* pristine Cu(100), reaction Ru(tmm)(CO)3 → Ru(tmm)(CO)2* + CO* (Ru(tmm)(CO)3 = tricarbonyl(trimethylenemethane)ruthenium) at a full inhibitor layer of (dimethylamino)trimethylsilane (bound by SiMe3(NMe2) → SiC5H14N* + ½ H2; 2.0 per nm²), slab cell with a surface area of 1.01 nm²: r²SCAN+rVV10 Bader charge of the reacting Cu atom at the transition state 0.00 e, Bader charge of the reacting Ru atom at the transition state 0.85 e, Bader charge of the reacting C atom at the transition state 1.11 e